Calculated properties

Q: What does LAK on r2SCAN geometries give for a Ga atom (bonded to 4 O; 2.91 Å from the defect) at an O vacancy (charge +2; the missing O was bonded to 1 In, 1 Ga and 2 Zn; nearest metals In at 2.2 Å, Zn at 2.6 Å, Zn at 2.8 Å, Ga at 2.9 Å and Zn at 3.0 Å) in a-In–Ga–Zn–O with cation ratio In:Ga:Zn = 5:1:6 (remark: such values missed their lab check; a learned potential made the glass; the structure isn't a minimum in HSE06)?
A: The ⁷¹Ga QCC (C_Q) is 19.5 MHz.